{"compound": "(100) Ta8Zn surface", "space_group": "#139", "system": "thickness t = 9.6 Å", "method": "DFT (PBEsol)", "calculated E_g [eV]": 0.00}
{"compound": "(100) ZrRhAg2 surface", "space_group": "#139", "system": "thickness t = 3.8 Å", "method": "SG4", "calculated E_g [eV]": 0.00}
{"compound": "AuCuIn4", "space_group": "P4/mmm", "method": "HSE12+SOC", "calculated E_g [eV]": 0.00}
{"compound": "Ba4PBr5", "space_group": "#71", "method": "DD-r2SCANH", "calculated E_g [eV]": 3.23}